crystal & space group & system & functional & remark & principal ²⁹Si hyperfine value (smallest in size) [MHz] & principal ²⁹Si hyperfine value (middle in size) [MHz] & principal ²⁹Si hyperfine value (largest in size) [MHz] \\
\hline
4H-SiC & P63mc & Si on C's site, 4H polytype, charge +1, spin 1/2, on the quasi-cubic site of C, about C1 symmetry, nucleus: Si with 4 C at 1.88 to 1.91 Å, 4.8 Å from the atom with the most spin & hybrid DFT (HSE06) & rough, as it's sensitive to the k-mesh; the isotropic part lacks core polarization & 1.85 & 14.0 & 14.7 \\
β-Si3N4 & P63/m & Mn on Si's site, charge +1, spin 1, about Cs symmetry, nucleus: Si with 4 N at 1.72 to 1.77 Å, 3.11 Å from the atom with the most spin, mean of 2 alike & hybrid DFT (HSE06) & the isotropic part lacks core polarization & -5.14 & -5.23 & -8.20 \\
diamond cubic silicon & Fd-3m & C$_{i}$-Pt$_{Si}$ pair, charge -1, spin 1/2, about Cs symmetry, nucleus: Si with 4 Si at 2.33 to 2.37 Å, 3.29 Å from the atom with the most spin, mean of 2 alike & hybrid DFT (HSE06) & the isotropic part lacks core polarization & -46.3 & -46.8 & -62.4 \\
α-quartz silica & P3$_2$21 & S$_{O}$ center, charge +1, spin 1/2, about C1 symmetry, nucleus: Si with 3 O at 1.58 to 1.59 Å and 1 S at 2.17 Å, 2.17 Å from the atom with the most spin, mean of 2 alike & hybrid DFT (HSE06) & the isotropic part lacks core polarization & 19.8 & 19.9 & 21.3 \\